Calculated properties

Within SOGGA, orthorhombic In4GaP4As (Imm2, #44) is found to have an effective mass of electrons of 0.05 m₀.
Within LAK, RbCsI2Se6 (Pm) is found to have an effective mass of electrons of 0.40 m₀.